1. Ir$_{2}$CoGa in Fm$\bar{3}$m: r²SCAN net magnetization 0.7 μ_B/atom
2. Ga$_{2}$Al$_{4}$Sb$_{3}$As$_{3}$ in I$\bar{4}$2d: r2SCAN+rVV10 net magnetization 0.0 μ_B/atom